First-principles data

sphalerite ZnTe, antimony substitutional on tellurium, 1 of 16 replaced
functional: PET-MAD-S 1.6 (machine-learned potential)
energy of substitution: 1.40 eV

NaBaP6 (Cm), tantalum substitutional on sodium, 1 of 4 replaced
functional: PBEsol
remark: doubtful: it includes the strain energy of another functional's geometry
energy of substitution: 1.54 eV

GeCS4 (I-4), antimony substitutional on germanium, 1 of 5 replaced
functional: r2SCAN
energy of substitution: 1.56 eV

Si7Ge (Cm), Ga substituting for Ge, 1 in 4
functional: SevenNet-0 (machine-learned potential)
energy of substitution: 0.16 eV

CoVSi (F-43m), germanium substitutional on silicon, 1 of 8 replaced
functional: PET-OMat-S (machine-learned potential)
energy of substitution: 0.49 eV

C11b WSi2, tin substitutional on silicon, 1 of 18 replaced
functional: PBE
remark: doubtful: it includes the strain energy of another functional's geometry
energy of substitution: 2.48 eV

B2 CoFe (Pm-3m), aluminum substitutional on iron, 1 of 16 replaced
functional: PET-OMat-S (machine-learned potential)
energy of substitution: -1.12 eV

FeNiSb (R3m), silver substitutional on nickel, 1 of 8 replaced
functional: PBEsol
energy of substitution: 1.77 eV

alpha-Si3N4 (P31c), O substituting for N (site 3 of 4), 1 in 16
functional: SevenNet-0 (machine-learned potential)
energy of substitution: -1.13 eV

low quartz (SiO2), nitrogen substitutional on oxygen, 1 of 18 replaced
functional: PBEsol
energy of substitution: 5.28 eV

MoTaS3Se (P3m1), antimony substitutional on sulfur (site 1 of 3), 1 of 12 replaced
functional: PET-MAD-S 1.6 (machine-learned potential)
remark: doubtful: it includes the strain energy of another functional's geometry
energy of substitution: 2.73 eV

ScSi2NbO8 (I-4m2), hafnium substitutional on niobium, 1 of 4 replaced
functional: LAK
remark: doubtful: it includes the strain energy of another functional's geometry
energy of substitution: -0.53 eV

CuNaSe (P4/nmm), lead substitutional on copper, 1 of 8 replaced
functional: PBE
remark: doubtful: it includes the strain energy of another functional's geometry
energy of substitution: 1.71 eV

NbTa2Hf2C5 (Cm), lead substitutional on tantalum (site 2 of 2), 1 of 6 replaced
functional: PBE
remark: doubtful: it relaxed to a cell whose proportions differ from the given one's by over 8%
energy of substitution: 7.67 eV

SnNbS4 (P-3m1), tellurium substitutional on sulfur (next to 3 Nb), 1 of 16 replaced
functional: LDA
remark: doubtful: it includes the strain energy of another functional's geometry
energy of substitution: 1.01 eV

wurtzite CdS, magnesium substitutional on cadmium, 1 of 18 replaced
functional: PBE
remark: doubtful: it includes the strain energy of another functional's geometry
energy of substitution: -1.57 eV

MoTiS2Se2 (P3m1), arsenic substitutional on sulfur (next to 3 Mo), 1 of 8 replaced
functional: rVV10
energy of substitution: 1.75 eV

NbTa2C3 (P-3m1), phosphorus substitutional on carbon (next to 3 Nb and 3 Ta), 1 of 12 replaced
functional: PBEsol
energy of substitution: 1.58 eV

A15 AlV3, lead substitutional on aluminum, 1 of 8 replaced
functional: TPSS
remark: doubtful: it includes the strain energy of another functional's geometry
energy of substitution: 1.42 eV

Hf3S2Se2Te2, bismuth substitutional on tellurium in a sheet, 1 of 6 replaced
functional: r2SCAN
energy of substitution: 1.87 eV

Zn2Mg2S3Se (P3m1), chlorine substitutional on selenium, biaxially strained by +1.6% in the ordered crystal's own (0001) plane, 1 out of 4
functional: PET-OMat-S (machine-learned potential)
energy of substitution: 0.44 eV

InPt5P (P4/mmm), silver substitutional on indium, 1 of 4 replaced
functional: PBEsol
energy of substitution: 1.64 eV

NbNaO3 (R3c), nitrogen substitutional on oxygen, 1 of 18 replaced
functional: r2SCAN+D3(BJ)-ATM
remark: doubtful: it includes the strain energy of another functional's geometry
energy of substitution: 5.37 eV

Ag2SiTeO6 (R3), bismuth substitutional on silicon, 1 of 4 replaced
functional: r2SCAN
remark: doubtful: it includes the strain energy of another functional's geometry
energy of substitution: 6.69 eV

In2GaN3 (P3m1), Cd substituting for Ga (site 1 of 2), 1 in 6
functional: PBEsol
energy of substitution: 2.63 eV

WTaS3Se (P3m1), antimony substitutional on selenium, 1 of 4 replaced
functional: SevenNet-0 (machine-learned potential)
remark: doubtful: it includes the strain energy of another functional's geometry
energy of substitution: 1.05 eV

Ta2YLaO8 (P2), tungsten substitutional on tantalum (site 1 of 2), 1 of 4 replaced
functional: PBEsol
remark: doubtful
energy of substitution: 3.61 eV

CaF2-type Al2Pt, indium substitutional on aluminum, 1 of 16 replaced
functional: SevenNet-l3i5 (machine-learned potential)
energy of substitution: 0.67 eV

Hf3CN2 (P-3m1), B substituting for N, 1 in 8
functional: MACE-MPA-0 (machine-learned potential)
energy of substitution: 2.25 eV

HfZrC2 (R-3m), F substituting for C, 1 in 14
functional: PBE
remark: doubtful: it includes the strain energy of another functional's geometry
energy of substitution: -2.99 eV

NbWS4 (P-6m2), Br substituting for S (next to 3 W), 1 in 16
functional: PBE+D3(BJ)
energy of substitution: 1.02 eV

TaSiC2 (P3m1), As substituting for C (next to 4 Ta), 1 in 16
functional: PBEsol
energy of substitution: 1.35 eV